Computed values

PdRh₂Hf₃ (Cmmm, No. 65) by r2SCAN -> bare intraband plasma frequency ħω_p 5.80 eV, lowest principal unscreened plasma frequency 5.27 eV, lowest-energy plasmon 12.12 eV, −ε′/ε″ (633 nm) 0.68, solar energy absorption of an opaque layer 37 %, daylight transmittance of a 10 nm film 49 %
Ga₂In₂Zn (R-3m, No. 166) by r2SCAN -> bare intraband plasma frequency ħω_p 9.84 eV, lowest-energy plasmon 12.15 eV, −ε′/ε″ (633 nm) 2.7, solar energy absorption of an opaque layer 9 %, daylight transmittance of a 10 nm film 12 %, hyperbolic spectral bandwidth Δ(ħω) 0.00 eV
Pt2PdIn (P4/mmm) by r2SCAN -> bare intraband plasma frequency ħω_p 4.96 eV, lowest principal unscreened plasma frequency 4.63 eV, lowest-energy plasmon 22.42 eV, −ε′/ε″ (633 nm) 0.31, solar energy absorption of an opaque layer 36 %, daylight transmittance of a 10 nm film 19 %
Ga₂Zn₅ (I4/mmm, No. 139) by r2SCAN -> bare intraband plasma frequency ħω_p 10.15 eV, lowest principal unscreened plasma frequency 9.04 eV, lowest-energy plasmon 12.91 eV, −ε′/ε″ (633 nm) 1.8, solar energy absorption of an opaque layer 10 %, daylight transmittance of a 10 nm film 10 %
ScGaSn2 (P4/mmm) by r2SCAN -> bare intraband plasma frequency ħω_p 6.44 eV, lowest principal unscreened plasma frequency 5.46 eV, lowest-energy plasmon 14.03 eV, −ε′/ε″ (633 nm) 0.70, solar energy absorption of an opaque layer 26 %, daylight transmittance of a 10 nm film 16 %
In₃RhY₃Ge₂ (P-62m, No. 189) by r2SCAN -> bare intraband plasma frequency ħω_p 2.79 eV, lowest principal unscreened plasma frequency 2.66 eV, lowest-energy plasmon 13.83 eV, solar energy absorption of an opaque layer 50 %, daylight transmittance of a 10 nm film 20 %, hyperbolic spectral bandwidth Δ(ħω) 0.00 eV
Pd₃NiSr₂Ge₄ (P-4m2, No. 115) by r2SCAN -> bare intraband plasma frequency ħω_p 4.94 eV, lowest principal unscreened plasma frequency 3.04 eV, lowest-energy plasmon 13.10 eV, −ε′/ε″ (633 nm) 0.85, solar energy absorption of an opaque layer 34 %, daylight transmittance of a 10 nm film 41 %
BiInS2 (P2) by r²SCAN+rVV10 -> bare intraband plasma frequency ħω_p 3.36 eV, lowest principal unscreened plasma frequency 0.66 eV, lowest-energy plasmon 16.54 eV, solar energy absorption of an opaque layer 53 %, daylight transmittance of a 10 nm film 53 %, hyperbolic spectral bandwidth Δ(ħω) 0.71 eV